## orthorhombic AgCs4Cu3 (Pmm2, no. 25)
BEEF-vdW results
atomic volume: 44.6 Å³ per atom

## monoclinic NbS4Te2W2 (Cm, no. 8)
LDA results
atomic volume: 19.7 Å³ per atom

## monoclinic ordered In0.6Ga0.4P0.8Sb0.2 (Cm, no. 8)
MACE-MPA-0 (machine-learned potential) results
atomic volume: 26.0 Å³ per atom

## hexagonal Co3Ga2Sr (P6/mmm, no. 191)
r2SCAN results
atomic volume: 16.2 Å³ per atom

## rhombohedral ordered Cd0.2Zn0.8S0.4Te0.6 (R3m, no. 160), (10-10)-plane biaxial strain: -1.6%
HSE06 results
atomic volume: 25.9 Å³ per atom

## rhombohedral S3Se2TeTi3 (R3, no. 146)
HSE06+D3(BJ) results
atomic volume: 19.9 Å³ per atom

## monoclinic CaCo2Ge2Y (C2/m, no. 12)
PBEsol results
atomic volume: 18.2 Å³ per atom

## Cu5Ge (R32), +0.8% biaxial strain in the (0001) plane
r2SCAN results
atomic volume: 12.1 Å³ per atom

## monoclinic BrFrI2Rb2 (Cm, no. 8)
PET-MAD-S 1.6 (machine-learned potential) results
atomic volume: 51.4 Å³ per atom

## orthorhombic AlCoNiRh (Pmmm, no. 47)
PBEsol results
atomic volume: 11.9 Å³ per atom

## orthorhombic ordered Ga0.75In0.25P0.75Sb0.25 (Amm2, no. 38)
vdW-DF2 results
atomic volume: 26.8 Å³ per atom

## monoclinic CsRbS4SnTh (P2/m, no. 10)
r2SCAN+SOC results
atomic volume: 30.8 Å³ per atom

## tetragonal Hg3SeTe2 (I-4m2, no. 119), -1.5% strain applied along the [100] axis
PET-OMAD-S (machine-learned potential) results
atomic volume: 32.5 Å³ per atom

## cubic GaMg7 (Fm-3m, no. 225)
LDA results
atomic volume: 20.9 Å³ per atom

## tetragonal Hf5NbPd2 (I4/mmm, no. 139)
SevenNet-l3i5 (machine-learned potential) results
atomic volume: 19.6 Å³ per atom

## tetragonal ordered Cs1.5Rb0.5N3I (P4, no. 75)
SCAN+rVV10 results
atomic volume: 28.5 Å³ per atom